First-principles data

When a sheet of gallium selenide is calculated with PBE+D3, the calculated bandgap energy is 1.88 eV.
We ran SevenNet-0 (machine-learned potential) on cubic GaBSF₄ (F-43m, #216) and found that its volume is 13.4 Å³ per atom.